* Bi4Ge3O12 in I4/mmm, uniaxial strain ∥ [110]: +4.5%: r2SCAN+D3(BJ) absorption edge at α = 10 μm⁻¹ 4.168 eV, reflectance at 589 nm 18.83 %, n(589 nm) 2.533, k at 589 nm 0.001, n(193 nm) 2.549, k at 193 nm 1.636 [measured: unstrained Bi4Ge3O12 (I-43d): refractive index = 2.15 (mean index)]
* ordered Mg0.4Cd0.4Zn0.2Te in Imm2: mBJ absorption edge at α = 10 μm⁻¹ 3.184 eV, reflectance at 589 nm 20.43 %, n(589 nm) 2.650, k at 589 nm 0.000, n(193 nm) 1.959, k at 193 nm 2.214
* Pb2HgSn3S6 in C2/m: r2SCAN-L absorption edge at α = 10 μm⁻¹ 1.117 eV, reflectance at 589 nm 46.79 %, n(589 nm) 4.575, k at 589 nm 1.821, n(193 nm) 0.978, k at 193 nm 1.672
* Au2HgSiSe4 in Pmn21: DFT-r2SCAN absorption edge at α = 10 μm⁻¹ 2.090 eV, reflectance at 589 nm 35.35 %, n(589 nm) 3.864, k at 589 nm 0.498, n(193 nm) 1.847, k at 193 nm 1.784
* Y2InGa2N5 in I4mm: DFT-r2SCAN absorption edge at α = 10 μm⁻¹ 2.840 eV, reflectance at 589 nm 26.20 %, n(589 nm) 3.055, k at 589 nm 0.339, n(193 nm) 2.241, k at 193 nm 1.615
* Pb2Cd3SnS6 in P3m1: M11 absorption edge at α = 10 μm⁻¹ 5.441 eV, reflectance at 589 nm 20.56 %, n(589 nm) 2.659, k at 589 nm 0.000, n(193 nm) 3.948, k at 193 nm 1.425
* CdPbMg2O4 in Pmm2: MS0 absorption edge at α = 10 μm⁻¹ 2.621 eV, reflectance at 589 nm 16.79 %, n(589 nm) 2.389, k at 589 nm 0.017, n(193 nm) 1.776, k at 193 nm 1.106
* Mg3Al2P4 in C2/c, under 6 GPa pressure: DFT-r2SCAN absorption edge at α = 10 μm⁻¹ 3.106 eV, reflectance at 589 nm 28.63 %, n(589 nm) 3.302, k at 589 nm 0.005, n(193 nm) 1.780, k at 193 nm 2.937
* Ba3Lu2Se6 in I4/mmm: DFT-r2SCAN absorption edge at α = 10 μm⁻¹ 3.094 eV, reflectance at 589 nm 20.22 %, n(589 nm) 2.634, k at 589 nm 0.017, n(193 nm) 1.949, k at 193 nm 1.545
* LaYbH2O4 in Pm, -0.8% biaxial strain in the (100) plane: DFT-r2SCAN absorption edge at α = 10 μm⁻¹ 5.444 eV, reflectance at 589 nm 10.22 %, n(589 nm) 1.940, k at 589 nm 0.000, n(193 nm) 2.475, k at 193 nm 0.609
* Ga3SbSe2Te4 in Pm: DFT (LDA) absorption edge at α = 10 μm⁻¹ 0.953 eV, reflectance at 589 nm 47.68 %, n(589 nm) 4.644, n(193 nm) 1.346, k at 193 nm 2.092
* As2S3 in P21/m, constrained to the Sb2S3 lattice: r2SCANh (remark: doubtful) absorption edge at α = 10 μm⁻¹ 1.527 eV
* MgPb3S3Se in R3m, +4.5% isotropic strain within the (0001) plane: revPBE0 absorption edge at α = 10 μm⁻¹ 2.905 eV, reflectance at 589 nm 30.85 %, n(589 nm) 3.498, k at 589 nm 0.065, n(193 nm) 1.127, k at 193 nm 2.056
* YAlTa2O8 in P2: DFT-HSE06 absorption edge at α = 10 μm⁻¹ 5.890 eV, reflectance at 589 nm 13.05 %, n(589 nm) 2.131, k at 589 nm 0.000, n(193 nm) 3.084, k at 193 nm 0.690
* C5N4 in R3c, +3% isotropic strain within the (11-20) plane: mTASK absorption edge at α = 10 μm⁻¹ 7.778 eV, reflectance at 589 nm 4.914 %, n(589 nm) 1.570, k at 589 nm 0.000, n(193 nm) 1.867, k at 193 nm 0.000
* Kr in P63/mmc: QSGW absorption edge at α = 10 μm⁻¹ 12.74 eV, reflectance at 589 nm 2.244 %, n(589 nm) 1.352, k at 589 nm 0.000, n(193 nm) 1.392, k at 193 nm 0.000 [measured: Kr (solid, Fm-3m): refractive index = 1.346 (at 546.1 nm, solid at the triple point)]
* Y2ScInN4 in I-4m2: DFT-HSE06 absorption edge at α = 10 μm⁻¹ 2.719 eV, reflectance at 589 nm 25.67 %, n(589 nm) 3.054, k at 589 nm 0.036, n(193 nm) 2.302, k at 193 nm 1.558
* Sc2Al3InN6 in P1: DFT-PBEsol absorption edge at α = 10 μm⁻¹ 3.472 eV, reflectance at 589 nm 20.75 %, n(589 nm) 2.673, k at 589 nm 0.000, n(193 nm) 1.873, k at 193 nm 1.806
* AgVO3 in C2/m: PBE0 absorption edge at α = 10 μm⁻¹ 4.215 eV, reflectance at 589 nm 14.39 %, n(589 nm) 2.222, k at 589 nm 0.000, n(193 nm) 2.178, k at 193 nm 0.875
* AlSCl in R3m, -0.8% uniaxial strain along [11-20]: rev-vdW-DF2 absorption edge at α = 10 μm⁻¹ 4.779 eV, reflectance at 589 nm 13.59 %, n(589 nm) 2.168, k at 589 nm 0.000, n(193 nm) 2.271, k at 193 nm 1.635
* Mg7MnO8 in P4/mmm, uniaxial strain ∥ [110]: -1%: DFT-r2SCAN absorption edge at α = 10 μm⁻¹ 5.749 eV, reflectance at 589 nm 7.853 %, n(589 nm) 1.779, k at 589 nm 0.000, n(193 nm) 2.070, k at 193 nm 0.288
* Ge2Bi2S5 in P-3m1, +2.4% isotropic strain within the (0001) plane: DFT-HSE06 absorption edge at α = 10 μm⁻¹ 1.750 eV, reflectance at 589 nm 49.20 %, n(589 nm) 5.455, k at 589 nm 1.137, n(193 nm) 0.784, k at 193 nm 1.886
* Sn2MgO3 in Pmn21, +1% isotropic strain within the (001) plane: r2SCANh absorption edge at α = 10 μm⁻¹ 2.555 eV, reflectance at 589 nm 19.16 %, n(589 nm) 2.557, k at 589 nm 0.000, n(193 nm) 1.644, k at 193 nm 0.892
* ordered TiSi0.5Ge0.5O4 in I-4m2, constrained to the Zr2SiGeO8 lattice: SCAN+rVV10 absorption edge at α = 10 μm⁻¹ 2.828 eV, reflectance at 589 nm 20.74 %, n(589 nm) 2.673, k at 589 nm 0.000, n(193 nm) 1.514, k at 193 nm 1.575